Simulation summary

Crystal	Case	Functional	Remark	Result
IrSi thermal ALD (IrCp(CO)2 → SiH2I2) on IrSi(011) (Si-terminated, b < a < c)	doses: 10 Pa for 2 s then 100 Pa for 10 s, with 5 s purges	a mean-field microkinetic model on RPBE//rev-vdW-DF2 (worse than guessing on published processes)	this model missed its lab check; growth from the precursor alone may be false; the precursor already loosens a ligand as it lands; the model has no sink for the precursor's carbon, so any that stays limits growth; some by-products' volatility is assumed; unlimited, CVD-like growth from an endless supply of gas, with solid C favoured	net Ir growth per cycle (400 °C) 0.40 atoms/nm²; net Si growth per cycle (400 °C) 0.55 atoms/nm²
thermal ALD of Ir on Ir(111) from Ir(CH2CHCHCH2)Cp, then H2	doses: 10 Pa for 2 s then 100 Pa for 10 s, with 5 s purges	a mean-field microkinetic model on r²SCAN+rVV10//rev-vdW-DF2 (worse than guessing on published processes)	this model missed its lab check; the model has no sink for the precursor's carbon, so any that stays limits growth; self-limited growth	net Ir growth per cycle (300 °C) 1.7 atoms/nm²; net Ir growth per cycle (400 °C) 1.9 atoms/nm²